- B2 PdCu in Pm-3m, -0.5% biaxial strain in the (111) plane: MEAM (force field) strain energy per atom 0.592 meV atom⁻¹, mean biaxial stress (tension positive) -1.498 GPa
- LaInO3 in P63/mmc, -1% uniaxial strain along [11-20]: DFT-r2SCAN strain energy per atom 0.666 meV atom⁻¹, stress along the uniaxial loading direction (positive for tension) -1.364 GPa